Computed values

| Formula | Case | Method | Remark | Result |
|---|---|---|---|---|
| α-cristobalite SiO2(101) with a single-silanol density of 4.9 nm⁻² | reaction Ta-O-H* + AlMe3 → Ta-O-AlMe2* + CH4 (next cycle's ligand exchange; following O-H* + TaCl5 → O-TaCl4* + HCl and then O-TaCl4* + H2O → O-TaCl3(OH)* + HCl and then O-TaCl3(OH)* + H2O → O-TaCl2(OH)2* + HCl and then O-TaCl2(OH)2* + H2O → O-TaCl(OH)3* + HCl and then O-TaCl(OH)3* + H2O → O-Ta(OH)4* + HCl; the grafted Ta is bonded to one O and one OH of the surface), 1.63 nm² surface cell | rev-vdW-DF2//r2SCAN+rVV10 | r2SCAN+rVV10 missed its lab check on barriers | activation energy from the adsorbed state 0.74 eV; energy of the activated complex with the isolated reactants taken as zero -0.62 eV; transition-state energy relative to the adsorbed products 1.95 eV |
| Ge(111), with one H on each top Ge atom | etch step (*Ge)SiHCl2 + HF(g) → *GeH + SiHCl2F(g) (HF breaking the last Si-Ge back bond), 1.25 nm² cell | rev-vdW-DF2//r2SCAN+rVV10 | r2SCAN+rVV10 missed its lab check on barriers | activation energy from the adsorbed state 1.44 eV; transition-state energy minus the sum of the isolated reactant energies 1.23 eV; transition-state energy relative to the adsorbed products 2.25 eV |
| silicon-rich amorphous SiN:H containing 13 at.% hydrogen (modeled as Si52N56H16) | reaction Si-Si + NH3 → Si-NH2 + H-Si of one molecule with one Si-Si bond, at the bond with the lowest TS energy found | r2SCAN+rVV10 | barely checked against measurements; the glass is a bond-switching model; probably about 0.2 eV too low, to judge by coupled cluster on molecules; a higher saddle may lie on the way | Ea (from the molecule's lowest state next to the bond) 1.07 eV |
| H-terminated Si0.5Ge0.5(100)-(2×1) with one H per dimer atom | etch step (*Ge)(*Si)Ge(OH)2 + H2O(g) + H2O(g) → (*Si)Ge(OH)3 + *GeH + H2O(g) (H2O breaking the Ge-Ge back bond, with a second H2O as the proton's relay; once the site has reacted with 1 H2O), Ge centre, initial d(Ge–O) = 1.79, 1.80 Å, d(Ge–Si) = 2.40 Å, d(Ge–Ge) = 2.44 Å, breaking the bond initially 2.44 Å long, 1.22 nm² cell | RPBE//r2SCAN+rVV10 | r2SCAN+rVV10 missed its lab check on barriers; one random arrangement of the alloy | activation energy from the adsorbed state 2.45 eV; transition-state energy minus the sum of the isolated reactant energies 2.04 eV; transition-state energy relative to the adsorbed products 1.43 eV |
| β-Si3N4(0001) (NH2: 6.0/nm², NH: 6.0/nm²) | reaction N-H* + ZnMe2 → N-ZnMe* + CH4 (first ligand exchange), 1.50 nm² surface cell | HSE06-D3(BJ)//r2SCAN+rVV10 with a ωB97M-V cluster correction | r2SCAN+rVV10 missed its lab check on barriers | activation energy from the adsorbed state 1.48 eV; energy of the activated complex with the isolated reactants taken as zero 0.87 eV; transition-state energy relative to the adsorbed products 1.84 eV; largest energy rise from any state to any later state along the reaction coordinate, including product desorption 1.48 eV |
| otherwise unpassivated InN(10-10) surface | reaction GaCl3(g) + NH2* → NH(GaCl2)* + HCl(g) (exchange with a surface group; the two bonds swap partners) at a surface In atom, H* on an N next to the site, 1.61 nm² cell | HSE06-D3(BJ)//r2SCAN+rVV10 | not checked against measurements; a lower path may exist; no saddle was found; the surface rearranged as it relaxed | activation energy from the adsorbed state 3.98 eV |
| clean Si0.75Ge0.25(001)-(2×1) at the in-plane lattice constant of Si (−1.0% strain) | reaction Sn (adatom) + Si (top layer) → Sn (top layer) + Si (adatom) (an adatom's exchange into the top layer), surface cell area 2.36 nm² | r2SCAN+rVV10 | not checked against measurements; a spin crossing wasn't calculated; its electronic state is in doubt; one random arrangement of the alloy | activation energy Ea 1.51 eV; activation energy for the back reaction 1.29 eV |
| 3C-SiC(001)-2×1, otherwise covered with H | reaction SiH3CH3(g) → SiH2CH3* + H* (dissociative adsorption) at the two atoms of one dimer (bare Si and bare Si), surface cell area 1.52 nm² | r2SCAN+rVV10 | this method missed its lab check on barriers | activation energy from the adsorbed state 0.19 eV; ΔE‡ measured from the infinitely separated reactants -0.51 eV; activation energy for the back reaction 2.62 eV |
| Si(110), with one H on each top Si atom | etch step (*Si)(*SiH)2SiH + H2O(g) + H2O(g) → (*SiH)2SiH(OH) + *SiH + H2O(g) (H2O breaking the Si-Si back bond, with a second H2O as the proton's relay), 1.25 nm² cell | HSE06-D3(BJ)//r2SCAN+rVV10 with a CCSD(T) cluster correction | r2SCAN+rVV10 missed its lab check on barriers; a higher saddle may lie on the way; a lower path may exist; the saddle covers only a later part of the step | activation energy from the adsorbed state 1.98 eV; transition-state energy minus the sum of the isolated reactant energies 1.52 eV |
| H-terminated diamond(110) | reaction CH3(g) + H* → CH4(g) (abstraction by a radical) at a surface C atom, surface cell area 1.07 nm² | r2SCAN+rVV10 | this method missed its lab check on barriers | activation energy from the adsorbed state 0.37 eV; ΔE‡ measured from the infinitely separated reactants 0.23 eV; barrier for the back reaction of the adsorbed products 0.88 eV; overall barrier height, largest energy difference between any state and a later, higher one, counting desorption 0.37 eV |
| hydroxylated rutile SnO2(110) at terminal and bridging OH coverages of 4.7 and 4.7 per nm² | reaction O-Sn(iPr)(NMe2)2* + H2O → O-Sn(iPr)(NMe2)(OH)* + HNMe2 (co-reactant's ligand exchange; following O-H* + Sn(iPr)(NMe2)3 → O-Sn(iPr)(NMe2)2* + HNMe2; the grafted Sn is bonded to one O of the surface), surface cell area 1.29 nm² | HSE06-D3(BJ)//r2SCAN+rVV10 | r2SCAN+rVV10 missed its lab check on barriers; a lower path may exist; sensitive to the slab's thickness | activation energy from the adsorbed state 0.52 eV; ΔE‡ measured from the infinitely separated reactants -0.13 eV |
| bare bixbyite In2O3(111) | ligand transfer O* + SOBr2 → O-SOBr* + Br*, which hands Br to a top In atom (originally bonded to 5 O), 1.78 nm² cell | HSE06-D3(BJ)//r2SCAN+rVV10 | not checked against measurements; the barrier may be largely the molecule's release from another site | activation energy from the adsorbed state 0.53 eV; relative energy of the transition state, with the separated reactants as zero -0.62 eV; energy barrier for the back reaction 1.32 eV |
| OH-covered a-InGaZnO4 with 6.9 OH sites per nm² | reaction O-H* + SnCl4 → O-SnCl3* + HCl (first ligand exchange), 1.16 nm² surface cell | HSE06-D3(BJ)//r2SCAN+rVV10 | r2SCAN+rVV10 missed its lab check on barriers; a higher saddle may lie on the way; no saddle was found; one patch of a glass that a learned potential made; other bonds change too | activation energy from the adsorbed state 1.33 eV |
| Cl-terminated rutile TiO2(110) with terminal and bridging chlorine coverages of 2.6 and 2.6 nm⁻², respectively | etch step *TiCl2 + *O + HF(g) + HF(g) → *TiCl2-F + *O-H + HF(g), where F is shared with Ti (HF splitting its H-F bond over TiCl2 and O, with a second HF as the proton's relay), initial bond lengths of one Ti at the site: Ti–O 1.83, 1.84, 1.96, 2.01 Å and Ti–Cl 2.47, 2.50 Å, 1.15 nm² cell | ωB97M-V//r2SCAN+rVV10 | not checked against measurements; a barrierless path may exist; a higher saddle may lie on the way; includes the strain of a crowded layer; sensitive to the slab's thickness; the barrier may be largely the molecule's release from another site; the saddle covers only a later part of the step | activation energy from the adsorbed state 1.68 eV; relative energy of the transition state, with the separated reactants as zero -0.10 eV |
| β-ZrF4(100) with one ZrF4 adunit | ligand transfer F* + BCl3 → Cl* + BFCl2, which hands Cl to the added Zr atom (originally bonded to 6 F), surface unit cell of 1.54 nm² | ωB97M-V//r2SCAN+rVV10 | r2SCAN+rVV10 missed its lab check on barriers | activation energy from the adsorbed state 0.08 eV; relative energy of the transition state, with the separated reactants as zero -0.32 eV; reverse barrier (from the adsorbed state) 0.33 eV |
| adsorbate-free m-ZrO2(-111) | ligand transfer O* + TiF4 → O-TiF3* + F*, which hands F to a top Zr atom (originally bonded to 6 O), surface unit cell of 1.33 nm² | r2SCAN+rVV10 | not checked against measurements | activation energy from the adsorbed state 0.34 eV; relative energy of the transition state, with the separated reactants as zero -2.63 eV; energy barrier for the back reaction 0.15 eV; max_(i<j) (Ej − Ei) along the reaction path 0.34 eV |